First-principles data

C on N's site with added H near the interface of Al2O3 on GaN(0001), 6.1 Å into the GaN from interface 2, the N face, (000-1), of GaN against Al2O3 by HSE06 (remark: one site in one model; the passivant doesn't stay bonded at the defect; not checked against measurements) => Eb(H) at constant q = +1 (vs. free H atom, Eb > 0 means bound) 2.90 eV